DFT (PBE) gives Bi_{Se} (site 1 of 2) in PtS₂Se₂Sn (P3m1) (sublattice concentration 1/8) (remark: doubtful: it includes the strain energy of another functional's geometry) a substitution energy E_sub of 1.0 eV. DFT (PBE) gives Au_{Rh} in Al₄CuRh (I422) (sublattice concentration 1/4) (remark: doubtful: it includes the strain energy of another functional's geometry) a substitution energy E_sub of 1.5 eV. PET-OMat-S (machine-learned potential) gives Sn_{Ga} (3-fold site) in CoGa₅Lu (P4/mmm) (sublattice concentration 1/20) a substitution energy E_sub of 0.6 eV. rev-vdW-DF2 predicts that As_{Te} in MoPtSe₃Te (P3m1) (sublattice concentration 1/4) has a substitution energy E_sub of 0.3 eV. DFT-LDA predicts that Sn substituting for Zr in ZrSiS (P4/nmm) (under -2.4% of biaxial strain in the (001) plane, 1 in 8) (remark: doubtful: it includes the strain energy of another functional's geometry) has a substitution energy E_sub of 5.2 eV. PBE+D3(BJ) gives As_{S} in Nb₂SSe₃ (P3m1) (sublattice concentration 1/4) a substitution energy E_sub of 1.9 eV. PET-MAD-S 1.6 (machine-learned potential) predicts that Sb_{Te} (site 3 of 3) in Hf₂SeTe₃ (P3m1) (sublattice concentration 1/12) (remark: doubtful: it includes the strain energy of another functional's geometry) has a substitution energy E_sub of 1.2 eV. SevenNet-0 (machine-learned potential) predicts that Mo_{Cr} in rock-salt CrN (sublattice concentration 1/16) (remark: not the ground state) has a substitution energy E_sub of 0.2 eV. DFT (PBEsol) predicts that Mn_{Zr} in CoSi₂TiZr (I4̄m2) (sublattice concentration 1/5) has a substitution energy E_sub of 3.0 eV. rev-vdW-DF2 predicts that Pb substituting for Sb (site 2 of 2) in GeSb2Te4 (R3m) (1 in 8) has a substitution energy E_sub of -0.4 eV. DFT (PBE) predicts that Mg_{Zn} in rock-salt OZn (sublattice concentration 1/16) has a substitution energy E_sub of -2.9 eV. PBE+D3 predicts that Zn_{In} (site 2 of 3) in a sheet of GaIn₅S₆ (sublattice concentration 1/15) (remark: doubtful: it includes the strain energy of another functional's geometry) has a substitution energy E_sub of 0.8 eV. DFT-LDA predicts that W_{Ta} (site 1 of 2) in O₈ScTa₂Y (P2) (sublattice concentration 1/4) (remark: doubtful: it includes the strain energy of another functional's geometry) has a substitution energy E_sub of 3.6 eV. DFT (PBEsol) gives O_{N} (next to 2 Cr and 4 Hf) in CrHf₄N₅ (I4/m) (sublattice concentration 1/15) a substitution energy E_sub of -1.5 eV. DFT-LDA gives Ba substituting for Y in YScIn2N4 (R3m) (1 in 4) (remark: doubtful: it includes the strain energy of another functional's geometry) a substitution energy E_sub of 5.8 eV. PET-MAD-S 1.6 (machine-learned potential) predicts that F_{N} (next to 1 Nb and 5 Zr) in N₄NbZr₃ (Cmmm) (sublattice concentration 1/16) has a substitution energy E_sub of 0.0 eV. DFT (PBEsol) gives P_{Si} (site 3 of 3) in CSi₃ (Imm2) (sublattice concentration 1/24) a substitution energy E_sub of 0.9 eV. DFT (PBEsol) gives P_{C} in CMgNi₃ (Pm3̄m) (sublattice concentration 1/8) a substitution energy E_sub of -0.7 eV. PET-OMat-S (machine-learned potential) predicts that Si_{Bi} (site 2 of 3) in a sheet of BiIn₂Sb (sublattice concentration 1/6) has a substitution energy E_sub of 1.2 eV. DFT (PBE) predicts that Al_{Zn} (site 1 of 2) in Cd₂S₃Zn (P3m1) (sublattice concentration 1/6) has a substitution energy E_sub of 0.4 eV. DFT (PBEsol) predicts that Br_{Se} in Mg₂S₃SeZn₂ (P3m1) (+1.6% biaxial strain in the (0001) plane (indexed on the ordered cell), 1 in 4) has a substitution energy E_sub of 1.4 eV. DFT-LDA gives Ga_{Cu} in CuS₄Ti₂ (I4₁/amd) (sublattice concentration 1/4) (remark: doubtful: it includes the strain energy of another functional's geometry) a substitution energy E_sub of -0.1 eV. DFT (PBEsol) predicts that Ag_{Mg} in C₂MgY₂ (P6̄m2) (sublattice concentration 1/7) has a substitution energy E_sub of 1.1 eV. r2SCAN meta-GGA gives Ga_{Si} in HfO₈SiZr₂ (I4̄) (sublattice concentration 1/4) (remark: doubtful: it includes the strain energy of another functional's geometry) a substitution energy E_sub of 5.2 eV. DFT (PBEsol) predicts that Mg_{Ag} (site 1 of 2) in Ag₂O (Cmme) (+1.6% (110) epitaxial strain, dopant fraction 1/16) has a substitution energy E_sub of -2.8 eV. DFT (PBE) predicts that Sb substituting for Nb in a sheet of NbTe2 (1 in 12) has a substitution energy E_sub of 2.0 eV. PET-OMat-S (machine-learned potential) gives Ge_{P} in Al₂NP (R3m) (sublattice concentration 1/7) a substitution energy E_sub of 2.0 eV. DFT-LDA gives Au_{Sn} (3-fold site) in S₄SiSn₂ (P2₁/c) (sublattice concentration 1/8) (remark: doubtful: it includes the strain energy of another functional's geometry) a substitution energy E_sub of 2.6 eV. r2SCAN meta-GGA predicts that Sn_{Al} (4-fold site) in Al₃C₃Sc (P6₃/mmc) (sublattice concentration 1/24) (remark: doubtful) has a substitution energy E_sub of 2.7 eV. DFT-LDA gives Cl_{S} (site 1 of 3) in Mo₂S₃Se (P3m1) (sublattice concentration 1/12) (remark: doubtful: it includes the strain energy of another functional's geometry) a substitution energy E_sub of 1.1 eV. PET-OMAD-S (machine-learned potential) gives Sr_{La} in orthorhombic LaO₃Sc (sublattice concentration 1/8) a substitution energy E_sub of 0.0 eV. SevenNet-l3i5 (machine-learned potential) predicts that Sb_{S} (next to 5 La) in monoclinic LaS₂ (sublattice concentration 1/16) has a substitution energy E_sub of 3.4 eV.